Calculated properties

r2SCAN+rVV10 predicts that tetragonal (P42/nmc) HfO2 co-doped with 3.12 at.% Lu and 3.12 at.% Ta (cation basis) (0 GPa, Hf30LuTaO64 quasirandom supercell, single configuration) (remark: the cell is held, and may deform if free) has an effective frequency of the polar lattice vibrations of 144 1/cm.
r2SCAN+rVV10 predicts that P42/nmc-phase HfO2 whose cation sites are 3.12% Mg and whose O sites are 1.56% vacant, the vacancies compensating the dopant (-2% biaxial strain relative to the polar phase's (001) plane, lowest-energy orientation for this phase, one Hf31MgO63 SQS cell) (remark: the cell is held, and may deform if free) has an effective frequency of the polar lattice vibrations of 182 1/cm.
r2SCAN+rVV10 predicts that tetragonal (P42/nmc) ZrO2 with Se on 6.25% of the anion sites (relaxed lattice, Zr32O60Se4 simulation cell) (remark: the tetragonal cell is distorted, and is tetragonal only on average; the cell is held, and may deform if free) has an effective frequency of the polar lattice vibrations of 240 1/cm.
r2SCAN+rVV10 predicts that tetragonal (P42/nmc) ZrO2 with Bi on 18.8% of the cation sites and compensating vacancies on 4.69% of the O sites (stress-free, one quasi-random Zr26Bi6O61 cell) (remark: the cell is held, and may deform if free) has an effective frequency of the polar lattice vibrations of 222 1/cm.